compound & symmetry & theory & 3d-projected electron count per Zn site in the occupied bands & occupied Zn 3d band centre relative to EF [eV] & 2p-projected electron count per C site in the occupied bands & occupied C 2p band centre relative to EF [eV] & 2p-projected electron count per O site in the occupied bands & occupied O 2p band centre relative to EF [eV] \\
\hline
NaZn3(CO3)4 & No. 155 & DFT-r2SCAN & 9.9 & -4.36 & 1.4 & -6.34 & 4.8 & -3.58 \\